Within r2SCAN+rVV10//rev-vdW-DF2, Al(CH3CH(CH2)CH3)2(CH2CHCH2) adsorbed on Al/Rh-terminated RhAl(110) (remark: the same calculation in rev-vdW-DF2 missed its lab check; a bond is so stretched that an adsorbate may be little more than its pieces) is found to have an adsorption energy, with more negative values meaning stronger binding of -2.96 eV and an energy of formation from Al(s), CH₄(g) and H₂(g) of 6.49 eV.
pyridine adsorbed on GaN(0001), with NH2 on three in four of the top Ga atoms and NH3 on the rest (molecular adsorption, coverage 0.95 nm⁻²) was studied in ωB97M-V//r2SCAN+rVV10 (remark: not checked against measurements; the slab has an unscreened polarization field), where its E_ad (negative values indicate attraction to the surface) equals -0.57 eV.
cyclo[CH₂CH₂CH₂CH₂CHCH]* on Si-terminated tetragonal MoSi₂(112) was studied in rev-vdW-DF2 (remark: this method missed its lab check), where its adsorption energy, with more negative values meaning stronger binding equals -1.28 eV and its ΔE_f [CH₄(g)/H₂(g) reference] equals 3.95 eV.
Mo(CO)₆ adsorbed on Si(100)-(2×1) with one OH and one H per dimer, all OH on the same side of the row (molecular adsorption, coverage 0.85 nm⁻²) was studied in CCSD(T)-corrected RPA+rSE//r2SCAN+rVV10 (remark: not checked against measurements), where its E_ad (negative values indicate attraction to the surface) equals -0.46 eV.
Within vdW-DF2, F atom adsorbed on the clean Mo(110) surface (surface coverage 0.89 /nm²) (remark: the same calculation in r2SCAN+rVV10 missed its lab check) is found to have an E_ad (negative values indicate attraction to the surface) of -4.98 eV and an adsorption energy with respect to 1/2 F₂(g) of -4.06 eV.
Within vdW-DF2, ZnMe2 adsorbed on bare RuAl(110) (molecular adsorption, coverage 1.00 nm⁻²) (remark: the same calculation in r2SCAN+rVV10 missed its lab check; at best metastable, as a reacted form is lower in r2SCAN+rVV10) is found to have an E_ad (negative values indicate attraction to the surface) of -0.68 eV.
SiMe3Cl adsorbed on amorphous HfO2 with 6.7 F per nm² (molecular adsorption, coverage 0.84 nm⁻²) was studied in rev-vdW-DF2//r2SCAN+rVV10 (remark: not checked against measurements; one small patch, and a learned potential made the glass; the surface is metastable, as it has a lower form), where its E_ad (negative values indicate attraction to the surface) equals -0.81 eV.
Within RPBE//rev-vdW-DF2, SiF₃CH₃ on the Si-terminated (111) surface of C54-phase TiSi₂ (remark: the same calculation in rev-vdW-DF2 missed its lab check) is found to have an adsorption energy, with more negative values meaning stronger binding of 0.11 eV and a ΔE_f [CH₄(g)/SiH₄(g)/HF(g)/H₂(g) reference] of -3.26 eV.
Within HSE06-D3//r2SCAN+rVV10, SF6 adsorbed on 4H-SiC(0001), with one H on each top Si atom (coverage 1.02 per nm², intact) (remark: not checked against measurements) is found to have an E_ad (negative values indicate attraction to the surface) of -0.20 eV.
Hhfac adsorbed on Rh(111) (Hhfac: hexafluoroacetylacetone (enol)) was studied in r2SCAN+rVV10//rev-vdW-DF2 (remark: the same calculation in rev-vdW-DF2 missed its lab check; the slab's lower magnetic state isn't used), where its adsorption energy, with more negative values meaning stronger binding equals -2.55 eV and its ΔE_f [H₂O(g)/CH₄(g)/HF(g)/H₂(g) reference] equals 8.01 eV.
Within r2SCAN+rVV10, SiHCl₃ adsorption on Ge(100)-2×1 with a single Cl on each atom of every dimer (molecular adsorption, coverage 0.78 nm⁻²) (remark: not checked against measurements) is found to have an E_ad (negative values indicate attraction to the surface) of -0.27 eV.
Si(nPr)Cl3 adsorbed on hydroxylated α-Al2O3(0001), with 15.3 bridging OH per nm² (molecular adsorption, coverage 0.73 nm⁻²) was studied in HSE06-D3//r2SCAN+rVV10 (remark: not checked against measurements), where its E_ad (negative values indicate attraction to the surface) equals -0.84 eV.
hexafluoroacetylacetone (enol) adsorbed on TiN(111), with a full layer of O in the places of the next N (molecular adsorption, coverage 1.08 nm⁻²) was studied in r2SCAN+rVV10 (remark: not checked against measurements; an idealized termination; a bond of the surface opens), where its E_ad (negative values indicate attraction to the surface) equals -0.99 eV.
HF adsorbed on bare GaAs(110) (coverage 0.74 per nm², intact) was studied in rev-vdW-DF2//r2SCAN+rVV10 (remark: the same calculation in r2SCAN+rVV10 missed its lab check), where its E_ad (negative values indicate attraction to the surface) equals -0.46 eV.
Within HSE06-D3//r2SCAN+rVV10, B2H6 adsorbed on bare monoclinic ZrO2(-111) (coverage 0.75 per nm², intact) (remark: not checked against measurements; at best metastable, as a reacted form is lower in r2SCAN+rVV10) is found to have an E_ad (negative values indicate attraction to the surface) of -0.64 eV.
SiH₄ on a free-standing WS₂ monolayer (molecular adsorption, coverage 0.72 nm⁻²) was studied in RPA@PBEsol//r2SCAN+rVV10 (remark: not checked against measurements), where its E_ad (negative values indicate attraction to the surface) equals -0.15 eV.